Simulation summary

isolated neutral K–Xe atom pair, lowest electronic state found, relative to the separated-atom limit
functional: scalar-relativistic LDA
remark: not checked against measurements
V(r = 0.6 Å): 1024.7 eV
V(r = 0.7 Å): 619.6 eV
V(r = 0.8 Å): 402.4 eV
V(r = 0.9 Å): 273.2 eV
V(r = 1 Å): 190.7 eV
V(r = 1.1 Å): 134.2 eV

isolated neutral Lu–Pt atom pair, lowest electronic state found, relative to the separated-atom limit
functional: scalar-relativistic r2SCAN
remark: not checked against measurements; lacks spin-orbit coupling, which matters here
V(r = 1.8 Å): -0.412 eV
V(r = 2 Å): -4.337 eV